ZnSe (110) covered by TiW (110) [bcc (110)] by r2SCAN+rVV10 (remark: this method failed a lab check: work of separation) -> work of separation 2.17 J/m²
LaOF (001) covered by CaS (100) by r2SCAN+rVV10 -> work of separation 1.42 J/m², shortest distance across 2.19 Å, interface dipole -1.29 eV
YB<sub>4</sub> (001) covered by body-centered cubic W (100) by r2SCAN+rVV10 -> work of separation 5.97 J/m², shortest distance across 2.17 Å, contact potential -0.355 eV
Ta(110) on TiO2(100) (rutile structure) by r2SCAN+rVV10 (remark: this method failed a lab check: a work of adhesion's change between two substrates) -> work of separation 2.41 J/m², work of adhesion (at most twice the metal's surface energy) 2.41 J/m², contact angle 99.0 degrees
Bi<sub>2</sub>TeO<sub>6</sub> (010) covered by La<sub>2</sub>Sn<sub>2</sub>O<sub>7</sub> (100) by r2SCAN+rVV10 -> work of separation 1.75 J/m², shortest distance across 2.11 Å, interface dipole -0.379 eV
SnF<sub>4</sub> (001) covered by Al (100) by r2SCAN+rVV10 (remark: this method failed a lab check: work of separation) -> work of separation 0.800 J/m²
Os(0001) on LaInO3(001) (orthorhombic perovskite structure) by r2SCAN+rVV10 (remark: this method failed a lab check: a work of adhesion's change between two substrates) -> work of separation 2.14 J/m², work of adhesion (at most twice the metal's surface energy) 2.14 J/m², contact angle 114 degrees
Tm (0001) covered by RuO<sub>2</sub> (100) by r2SCAN+rVV10 -> work of separation 6.37 J/m², shortest distance across 2.04 Å, contact potential 2.38 eV
LiC (112) covered by hexagonal CdS (11-20) by r2SCAN+rVV10 -> work of separation 0.549 J/m², shortest distance across 2.28 Å, interface dipole 1.39 eV
Y<sub>3</sub>TaO<sub>7</sub> (100) covered by CuGaS<sub>2</sub> (110) by r2SCAN+rVV10 -> work of separation 0.885 J/m², shortest distance across 1.85 Å, interface dipole 1.85 eV
Ba<sub>2</sub>MgWO<sub>6</sub> (110) covered by CuAlS<sub>2</sub> (101) by r2SCAN+rVV10 -> work of separation 0.806 J/m², shortest distance across 1.77 Å, interface dipole 1.97 eV
CsO (011) covered by RbO (011) by r2SCAN+rVV10 -> work of separation 0.166 J/m², shortest distance across 3.43 Å, interface dipole 0.0192 eV